DFT results

With r2SCAN meta-GGA, we obtain for a C–Sn defect pair (C_Si–Sn_Si) in low quartz (SiO2) (charge 0, C1 symmetry, local vibrational mode: the highest of 5, in a phonon gap) (remark: the structure may be metastable in r2SCAN) an angle of the motion from the c axis (for the defect's C) of 85 degrees.
Calculations on an In atom (bonded to 5 O at 2.02 to 2.57 Å) in a-InGaZnO4 (low density, 5.24 g/cc) (no defects, quench #1) with r2SCAN with semicore states (remark: such values missed their lab check, which had only other elements; a learned potential made the glass) yield a quadrupole coupling C_Q of ¹¹⁵In of 285 MHz.
With harmonic transition-state theory on optB88-vdW//rev-vdW-DF2, we obtain for the splitting of an adsorbed C2H4 molecule into 2 CH2 adspecies on Mo(110) (remark: the same calculation in rev-vdW-DF2 missed its lab check on barriers) a log10 of the forward rate constant in s⁻¹ (200 °C) of 4.5, a log10 of the forward rate constant in s⁻¹ (300 °C) of 6.0, a log10 of the forward rate constant in s⁻¹ (400 °C) of 7.1, a log10 of the backward rate constant in s⁻¹ (300 °C, per site at unit coverages) of 2.5 and a log10 of the reaction probability per collision from the gas (300 °C) of 0.0.